Computed values

r2SCAN predicts that the Rh-Ag-Zn compound RhAgZn4 (space group No. 12) has a unscreened plasma energy of free electrons of 6.65 eV, a least unscreened plasma energy over polarisations of 5.95 eV, a lowest plasmon of 11.94 eV, a plasmonic quality −ε1/ε2 at 633 nm of 0.52, a sunlight absorbed by an opaque piece of 33 % and a daylight through a 10 nm film of 32 %.
r2SCAN+U gives titanium(III) phosphate (TiPO4) (space group No. 62) a nearest neighbours (P–O) of 1.52 Å and a nearest neighbours (Ti–O) of 1.93 Å.